LaMg16Al12 in R3m, no. 160 was studied in r2SCAN meta-GGA, where its worst-axis ρ_0λ equals 25.2 ×10⁻¹⁶ Ω m².
ZnSe3O9 in Cc, no. 9 was studied in r2SCAN meta-GGA, where its C44 equals 12.5 GPa, its C55 equals 11.5 GPa, its C66 equals 8.1 GPa, its C15 equals -9.7 GPa, its C25 equals -1.6 GPa and its C35 equals -12.4 GPa.
Ca3Mg2Fe(CO3)6 in P-1 was studied in r²SCAN+U, where its B/G equals 2.34, its longitudinal wave velocity equals 7.19 km/s, its transverse sound velocity equals 3.75 km/s, its average sound velocity equals 4.20 km/s, its Debye characteristic temperature equals 566 K and its κ_L,min equals 1.7 W m⁻¹ K⁻¹.
Sr3O2(SO4) in Cmc21, no. 36 was studied in HSE06 hybrid DFT, where its theoretical bandgap equals 3.96 eV.